At the PBEsol level, Sn<sub>4</sub>ZnSeTe<sub>4</sub> (R3m) shows a volume of 28.4 Å³/atom.
At the HSE06 level, the strontium niobium selenide SrNb<sub>2</sub>Se<sub>6</sub> (P-31m) shows a theoretical band gap of 1.22 eV.